Simulation summary

PBEsol predicts that Pt2IrPd3Ge3 in Pm (+3% biaxial strain in the (010) plane) has a density of states within about 0.2 eV of the Fermi level of 0.387 states/eV per atom and a mean in-plane stress, positive in tension of 2.907 GPa. LDA gives ordered Ge0.5Si2.5N4 in I-4 (+1.5% uniaxial strain along [110]) (remark: doubtful) a hole mass (harmonic mean over directions) of 1.253 m_e. PET-OMAD-S (machine-learned potential) gives Cd2MgSe3 in P21 (-1% uniaxial strain along [010]) a volume of 27.4 Å³ per atom. PBEsol gives O3-sodium cobalt oxide in R-3m (-1.5% uniaxial strain along [0001]) (remark: doubtful) a mean electronic relative permittivity of 8.242 and a long-wavelength refractive index (mean over directions) of 2.871. r²SCAN gives ScIn2N3 in Cmc21 (+0.5% uniaxial strain along [001]) a volume of 15.3 Å³ per atom. PET-OMat-S (machine-learned potential) predicts that CoIrRu in Imm2 (-2.4% uniaxial strain along [001]) has a volume of 12.8 Å³ per atom. PBE predicts that ordered HgS0.5Se0.5 in P3m1 (+1.5% uniaxial strain along [0001]) has an energy relative to the unstrained cell of 1.174 meV/atom and a uniaxial stress, positive in tension of 0.878 GPa. MACE-MPA-0 (machine-learned potential) predicts that PbMn5SeTe5 in P3m1 (remark: without LO-TO splitting) has a top optical phonon of 207 cm⁻¹.